Crystal	Space group	System	Functional	Remark	Calculated smallest direct gap [eV]
Au₂P₂Se₃S	No. 1	-	HSE06+D3(BJ)	doubtful	0.937
Sb₂Ga₂S₅Se	No. 5	-	HSE06 hybrid DFT	-	2.146
Al₄NP₂As	No. 25	-1% [001] uniaxial strain	HSE06 hybrid DFT	-	1.629
zinc silicon nitride	No. 160	5 GPa	PBE0	-	2.954